Simulation summary

hybrid DFT (HSE06) gives LaTaN2O (Fmmm) (+1% biaxial strain in the (100) plane) a computed energy band gap of 1.6 eV. Measurements on unstrained LaTaN2O (perovskite) find an optical gap of 2.0 eV (powder, 298 K, diffuse reflectance onset).